[r2SCAN+rVV10] oxygen vacancy near the a-SiO2/a-InGaZnO4 interface (model 2), 5.4 Å into the amorphous SiO2 from interface 1, total charge 0, reaction: Si-Si + H2 → Si-H + H-Si (remark: one path at one site in one model; may include a change elsewhere in the stack; not checked against measurements): forward barrier = 2.12 eV, reverse barrier = 2.55 eV, reaction energy (final less initial state) = -0.43 eV
[HSE06] oxygen vacancy near the a-HfO2/a-SiO2 interface, 5.4 Å into the amorphous SiO2 from interface 1, total charge +1, reaction: Si-H-Si → Si-Si + H on a nearby anion (remark: one path at one site in one model; not checked against measurements): forward barrier = 2.09 eV, reverse barrier = 2.32 eV, reaction energy (final less initial state) = -0.23 eV
[r2SCAN] Si dangling bond with three Si back-bonds near the SiO2/Si0.75Ge0.25(001) interface, the Si0.75Ge0.25 strained to Si, 0.8 Å into the Si0.75Ge0.25 from interface 2, total charge 0, reaction: Si-H + H2O → Si-OH + H2 (remark: one path at one site in one model; not checked against measurements): forward barrier = 1.22 eV, reverse barrier = 1.42 eV, reaction energy (final less initial state) = -0.19 eV
[HSE06] triply O-backbonded Si dangling bond near the interface of nitrogen-incorporated SiO2 on Si(001), 5.8 Å into the amorphous SiO2 from interface 1, total charge 0, reaction: Si-H → bare Si + H on a nearby anion (remark: one path at one site in one model; this method missed its lab check): forward barrier = 3.64 eV, reverse barrier = 1.19 eV, reaction energy (final less initial state) = 2.46 eV
[RPBE] oxygen vacancy (V_O) in the vicinity of the Al2O3/GaN(0001) interface, 1.1 Å into the amorphous Al2O3 from interface 1, the Ga face, (0001), of GaN against Al2O3, total charge 0, reaction: the O vacancy + H2 → 2 H on its cations (remark: one path at one site in one model; not checked against measurements): forward barrier = 0.44 eV, reverse barrier = 1.43 eV, reaction energy (final less initial state) = -0.99 eV
[r2SCAN+rVV10] an O vacancy near the interface of Al2O3 on Ge(001), 0.4 Å into the amorphous Al2O3 from interface 1, the upper (001) face of Ge against Al2O3, total charge 0, reaction: among the atoms of the O vacancy + H2, a step that breaks Ge-H, Ge-H and Al-O and forms Ge-H, Ge-H, Ge-O, O-Al, Al-O and Al-H (remark: one path at one site in one model; a more direct path may be much lower; not checked against measurements): forward barrier = 1.13 eV, reverse barrier = 0.72 eV
[HSE06] a regular O atom near the interface of amorphous Al2O3 on β-Ga2O3(-201), 5.0 Å into the amorphous Al2O3 from interface 1, total charge +1, reaction: O-H → H on another O, sought towards the channel's middle (remark: one path at one site in one model; not checked against measurements): forward barrier = 0.98 eV
[HSE06] an O vacancy near the interface of amorphous ZrO2 on amorphous Al2O3, 1.8 Å into the amorphous ZrO2 from interface 1, total charge +1, reaction: H in the O vacancy → the vacancy + H on a nearby anion (remark: one path at one site in one model; an end point may not be fully relaxed; the path dips below its start; not checked against measurements): forward barrier = 3.15 eV
[r2SCAN] N vacancy near the interface of SiO2 on polar GaN surfaces, 5.9 Å into the GaN from interface 2, the N face, (000-1), of GaN against SiO2, total charge +2, reaction: H in the N vacancy → the vacancy + H on a nearby anion (remark: one path at one site in one model; not checked against measurements): forward barrier = 2.20 eV, reverse barrier = 1.29 eV, reaction energy (final less initial state) = 0.91 eV
[HISS] nitrogen vacancy (V_N) in the vicinity of the Al2SiO5/GaN(0001) interface, 1.5 Å into the GaN from interface 1, the Ga face, (0001), of GaN against Al2SiO5, total charge +1, reaction: the N vacancy + H2 → 2 H on its cations (remark: one path at one site in one model; not checked against measurements): forward barrier = 0.38 eV, reverse barrier = 1.87 eV, reaction energy (final less initial state) = -1.48 eV
[HSE06] a Si dangling bond (backed by three N) near the interface of Si3N4 on GaN(1-100), 5.0 Å into the amorphous Si3N4 from interface 2, total charge 0, reaction: Si• + H2 → Si-H + H (remark: one path at one site in one model; the bonds that change differ from those named; the released atom ends up bonded, not free; an end point may not be fully relaxed; not checked against measurements): forward barrier = 0.43 eV
[HISS] regular O atom near the a-HfO2/a-In2O3 interface, 5.5 Å into the amorphous HfO2 from interface 2, total charge +1, reaction: O-H → H on another O, sought towards the channel's middle (remark: one path at one site in one model; the reactants have a lower arrangement; not checked against measurements): forward barrier = 0.33 eV, reaction energy (final less initial state) = 0.18 eV
[r2SCAN] a C dangling bond (backed by three Si) near the interface of SiO2 on the polar faces of 4H-SiC, 0.8 Å into the 4H-SiC from interface 2, the C face, (000-1), of 4H-SiC against SiO2, total charge 0, reaction: C• + NH3 → C-NH2 + H (remark: one path at one site in one model; not checked against measurements): forward barrier = 3.34 eV, reverse barrier = 0.88 eV, reaction energy (final less initial state) = 2.46 eV
[r2SCAN] regular hafnium-oxygen bond near the interface of amorphous HfO2 on amorphous InGa3Zn2O8, 3.0 Å into the amorphous HfO2 from interface 1, total charge 0, reaction: Hf-O + H2O → Hf-OH + H-O (remark: one path at one site in one model; a route with other bond changes is lower; may include a change elsewhere in the stack; the reactants have a lower arrangement; not checked against measurements): forward barrier = 1.09 eV
[r2SCAN] oxygen vacancy near the interface between Al2O3 and Ga-terminated GaAs(001), 2.5 Å into the amorphous Al2O3 from interface 1, the upper cation-terminated (001) face of GaAs against Al2O3, total charge +1, reaction: H in the O vacancy → the vacancy + H on a nearby anion (remark: one path at one site in one model; may include a change elsewhere in the stack; not checked against measurements): forward barrier = 1.99 eV, reverse barrier = 0.11 eV, reaction energy (final less initial state) = 1.88 eV
[r2SCAN+rVV10] Si dangling-bond defect with one Si–O and two Si–Si back bonds near the interface of the HfO2/nitrided SiO2 bilayer on (001)-oriented Si, 0.4 Å into the Si from interface 4, the lower (001) face of Si against SiO2, total charge 0, reaction: Si• + H2 → Si-H + H (remark: one path at one site in one model; the released atom ends up bonded, not free; more than one step, with one saddle converged; the same calculation in HSE06 missed its lab check): forward barrier = 0.96 eV
[RPBE] Al-N3 dangling bond near the polar Al0.25Ga0.75N/Si3N4 interfaces, 0.7 Å into the Al0.25Ga0.75N from interface 1, the metal face, (0001), of Al0.25Ga0.75N against Si3N4, total charge 0, reaction: Al-H + H′2 → Al-H′ + HH′ (remark: one path at one site in one model; more than one step, with one saddle converged; not checked against measurements): forward barrier = 0.95 eV, reverse barrier = 0.95 eV
[HISS] an O vacancy near the interface of Al2O3 on Al0.25Ga0.75N(0001), 0.8 Å into the amorphous Al2O3 from interface 1, the Ga face, (0001), of Al0.25Ga0.75N against Al2O3, total charge +1, reaction: H in the O vacancy → the vacancy + H on a nearby anion (remark: one path at one site in one model; not checked against measurements): forward barrier = 2.21 eV, reverse barrier = 0.76 eV, reaction energy (final less initial state) = 1.45 eV
[HISS] oxygen vacancy near the a-Al2O3/a-InGa3Zn2O8 interface, 1.7 Å into the amorphous InGa3Zn2O8 from interface 2, total charge +2, reaction: H in the O vacancy + H on a nearby anion → the vacancy + H2 (remark: one path at one site in one model; an end point may not be fully relaxed; may include a change elsewhere in the stack; the reactants have a lower arrangement; not checked against measurements): forward barrier = 0.07 eV, reaction energy (final less initial state) = -0.90 eV
[RPBE] regular indium-oxygen bond near the interface of amorphous Al2O3 on amorphous InGaZnO4, 2.0 Å into the amorphous InGaZnO4 from interface 1, total charge 0, reaction: In-O + H2 → In-H + H-O (remark: one path at one site in one model; the bonds that change differ from those named; not checked against measurements): forward barrier = 0.77 eV, reverse barrier = 1.20 eV, reaction energy (final less initial state) = -0.44 eV
[HSE06] regular zinc-oxygen bond near the interface of amorphous Al2O3 on amorphous InGaZn4O7, 0.1 Å into the amorphous InGaZn4O7 from interface 2, total charge 0, reaction: Zn-O + H2 → Zn-H + H-O (remark: one path at one site in one model; not checked against measurements): forward barrier = 0.92 eV, reverse barrier = 1.14 eV, reaction energy (final less initial state) = -0.22 eV
[HISS] oxygen vacancy near the a-Al2O3/a-SiO2 interface, 0.9 Å into the amorphous SiO2 from interface 1, total charge 0, reaction: Si-Si + H2 → Si-H + H-Si (remark: one path at one site in one model; not checked against measurements): forward barrier = 2.85 eV, reverse barrier = 2.02 eV, reaction energy (final less initial state) = 0.83 eV
[r2SCAN] oxygen vacancy near the a-HfO2/a-Al2O3 interface, 5.0 Å into the amorphous Al2O3 from interface 1, total charge 0, reaction: the O vacancy + H2 → 2 H on its cations (remark: one path at one site in one model; may include a change elsewhere in the stack; not checked against measurements): forward barrier = 0.52 eV, reverse barrier = 3.68 eV, reaction energy (final less initial state) = -3.16 eV
[r2SCAN] oxygen vacancy near the a-HfO2/a-InGaZnO4 interface, 0.5 Å into the amorphous InGaZnO4 from interface 2, total charge +1, reaction: H in the O vacancy → the vacancy + H on a nearby anion (remark: one path at one site in one model; not checked against measurements): forward barrier = 1.51 eV